First-principles data

r2SCAN+rVV10 run on K2CsTeF in P4/mmm finished: n-type DOS effective mass = 0.34 mₑ, Nc at 300 K = 4.9e+18 cm^-3, energy separation to the next conduction band = 0.31 eV, hole eff. mass = 1.1 mₑ, hole DOS mass mdh = 2.5 mₑ, NV (300 K) = 9.7e+19 cm^-3
DFT-r2SCAN run on AuBaSeF in Cmme finished: n-type DOS effective mass = 0.94 mₑ, Nc at 300 K = 2.3e+19 cm^-3, energy separation to the next conduction band = 0.51 eV, hole eff. mass = 0.46 mₑ, hole DOS mass mdh = 1.0 mₑ, NV (300 K) = 2.6e+19 cm^-3
r2SCAN+rVV10 run on magnesium telluride (MgTe) in I4/m finished: n-type DOS effective mass = 0.25 mₑ, Nc at 300 K = 3.2e+18 cm^-3, energy separation to the next conduction band = 0.80 eV, hole eff. mass = 0.87 mₑ, hole DOS mass mdh = 1.4 mₑ, NV (300 K) = 4.3e+19 cm^-3
DFT-r2SCAN run on TlCsSiF6 in P312 finished: n-type DOS effective mass = 1.4 mₑ, Nc at 300 K = 4e+19 cm^-3, energy separation to the next conduction band = 2.27 eV, hole eff. mass = 5.7 mₑ, hole DOS mass mdh = 9.1 mₑ, NV (300 K) = 6.8e+20 cm^-3
r2SCAN+rVV10 run on sodium hexahydroxyplatinate(IV) (Na2Pt(OH)6) in P-3 finished: n-type DOS effective mass = 4.2 mₑ, Nc at 300 K = 2.2e+20 cm^-3, energy separation to the next conduction band = 0.04 eV, hole eff. mass = 3.6 mₑ, hole DOS mass mdh = 7.0 mₑ, NV (300 K) = 4.6e+20 cm^-3
DFT-r2SCAN run on CdSr2O2Cl2 in C2/m finished: n-type DOS effective mass = 0.45 mₑ, Nc at 300 K = 7.7e+18 cm^-3, energy separation to the next conduction band = 2.07 eV, hole eff. mass = 4.3 mₑ, hole DOS mass mdh = 8.0 mₑ, NV (300 K) = 5.6e+20 cm^-3
r2SCAN+rVV10 run on Ag2SrSe2 in P-3m1 finished: n-type DOS effective mass = 0.14 mₑ, Nc at 300 K = 1.3e+18 cm^-3, energy separation to the next conduction band = 1.77 eV, hole eff. mass = 0.77 mₑ, hole DOS mass mdh = 1.5 mₑ, NV (300 K) = 4.4e+19 cm^-3
r2SCAN+rVV10 run on ScCuBaTe3 in P21/m finished: n-type DOS effective mass = 1.1 mₑ, Nc at 300 K = 3e+19 cm^-3, energy separation to the next conduction band = 0.35 eV, hole eff. mass = 0.55 mₑ, hole DOS mass mdh = 0.80 mₑ, NV (300 K) = 1.8e+19 cm^-3
r2SCAN+rVV10 run on C13H14Br2 in P-1 finished: n-type DOS effective mass = 9.9 mₑ, Nc at 300 K = 7.8e+20 cm^-3, energy separation to the next conduction band = 0.00 eV, hole eff. mass = 6.0 mₑ, hole DOS mass mdh = 8.6 mₑ, NV (300 K) = 6.4e+20 cm^-3
DFT-r2SCAN run on MgGd2O2Se2 in P42/nmc finished: n-type DOS effective mass = 2.2 mₑ, Nc at 300 K = 8.4e+19 cm^-3, gap to the next-higher conduction band in the same spin channel = 0.00 eV, hole eff. mass = 0.95 mₑ, hole DOS mass mdh = 5.0 mₑ, NV (300 K) = 2.8e+20 cm^-3
DFT-r2SCAN run on La2GeRuO8 in C2 finished: n-type DOS effective mass = 5.4 mₑ, Nc at 300 K = 3.1e+20 cm^-3, gap to the next-higher conduction band in the same spin channel = 0.11 eV, hole eff. mass = 6.9 mₑ, hole DOS mass mdh = 7.8 mₑ, NV (300 K) = 5.5e+20 cm^-3
r2SCAN+rVV10 run on PaIBr2 in Imm2 finished: n-type DOS effective mass = 2.5 mₑ, Nc at 300 K = 1e+20 cm^-3, gap to the next-higher conduction band in the same spin channel = 0.00 eV, hole eff. mass = 41 mₑ, hole DOS mass mdh = 15 mₑ, NV (300 K) = 1.5e+21 cm^-3